compound	space group	system	lab value	theory	remark	highest-frequency Γ mode without LO–TO splitting [cm⁻¹]
In7N3As3Sb	Imm2	-2.4% uniaxial strain along [001], other dimensions held	-	DFT (PBEsol)	without LO-TO splitting	501
rhombohedral SrBaSSe	R3m, no. 160	-	-	DFT (PBEsol)	without LO-TO splitting	198
tetragonal Ag3AuAl4	P4/mmm, no. 123	-	-	PET-OMat-S (machine-learned potential)	without LO-TO splitting	311
trigonal bismuth oxysulphide	P-3m1, no. 164	+1% biaxial strain in the (0001) plane	-	PET-OMat-S (machine-learned potential)	without LO-TO splitting	380
BiSO3F	P21/m	-	-	r2SCAN meta-GGA	without LO-TO splitting	953
tetragonal CuGa3Sb2Te2	P-4m2, no. 115	-	-	DFT (PBEsol)	without LO-TO splitting	225
trigonal In2NP	P3m1, no. 156	+1.5% biaxial strain in the (0001) plane, other dimensions held	-	r2SCAN meta-GGA	without LO-TO splitting	530
monoclinic Cd3PClI2	Pm, no. 6	-	-	HSE06 hybrid DFT	without LO-TO splitting	338
ε-Ag3Sn	Pmmn, no. 59	+0.75% uniaxial strain along [010]	-	HSE06 hybrid DFT	without LO-TO splitting	155
tetragonal Ti2Rh2AsP	P-4m2, no. 115	-	-	r²SCAN+D3(BJ)	without LO-TO splitting	334
rhombohedral Rb3WO3F3	R3, no. 146	+3% shear strain between [1-100] and [11-20]	-	r2SCAN meta-GGA	without LO-TO splitting	919
tetragonal HfZrMoRh	P4mm, no. 99	at 6 GPa	-	HSE06 hybrid DFT	without LO-TO splitting	229
monoclinic Ga2Al3O8	C2/m, no. 12	+1% biaxial strain in the (010) plane	-	DFT (PBEsol)	without LO-TO splitting	744
rhombohedral CdInPSe	R3m, no. 160	-	-	PET-MAD-S 1.6 (machine-learned potential)	without LO-TO splitting	299
tetragonal CsRbBr2F2	I4mm, no. 107	-	-	r²SCAN+D3(BJ)	without LO-TO splitting	286
cubic TiRuFeGe	F-43m, no. 216	+1.5% uniaxial strain along [001]	-	DFT (PBEsol)	without LO-TO splitting	271
orthorhombic CdMn2NAs	Cmcm, no. 63	-	-	DFT (PBEsol)	without LO-TO splitting	813
orthorhombic YRuCu	Imma, no. 74	-2% biaxial strain in the (001) plane	-	r2SCAN meta-GGA	without LO-TO splitting	266
cubic tin(IV) selenide	Pa-3, no. 205	-	-	DFT (PBEsol)	without LO-TO splitting	233
monoclinic Ge4Sn2S4TeSe	Cm, no. 8	-1.5% biaxial strain in the (001) plane, other dimensions held	-	PET-MAD-S 1.6 (machine-learned potential)	doubtful: it relaxed to a cell whose proportions differ from the given one's by over 8%; without LO-TO splitting	274
double perovskite LiLa2NbO6	-	+0.5% biaxial strain in the (001) plane	-	r2SCAN meta-GGA	without LO-TO splitting	714
orthorhombic LaYMn2Ru2P4	C222, no. 21	-	-	DFT (PBEsol)	without LO-TO splitting	445
La3N2	R-3m	-	-	r²SCAN+D3(BJ)	without LO-TO splitting	335
rhombohedral P2SSe2	R-3m, no. 166	-	-	rVV10	without LO-TO splitting	352
monoclinic BiPTe2S	P2/m, no. 10	-	-	r²SCAN+D3(BJ)	without LO-TO splitting	276
beta-Sn	I41/amd	-	highest zone-centre phonon = 132.5 cm⁻¹ (β-Sn, Γ5 mode, neutron scattering)	PET-OMat-S (machine-learned potential)	without LO-TO splitting	114
tetragonal Ba2Cd2As2O	I4/mmm, no. 139	on the lattice of Ba2Mg2As2O	-	r2SCAN meta-GGA	without LO-TO splitting	455
hexagonal CsIrSe2	P63/mmc, no. 194	on the lattice of CsIrS2	-	r2SCAN meta-GGA	without LO-TO splitting	248
monoclinic TiNbAl6	C2/m, no. 12	-	-	DFT (PBEsol)	without LO-TO splitting	353
cubic LiAgSe	F-43m, no. 216	-	-	MACE-MPA-0 (machine-learned potential)	without LO-TO splitting	191
trigonal V2SiMoC4	P3m1, no. 156	-	-	DFT (PBEsol)	without LO-TO splitting	738
tetragonal HfV2N	P4/nmm, no. 129	-	-	r2SCAN meta-GGA	without LO-TO splitting	524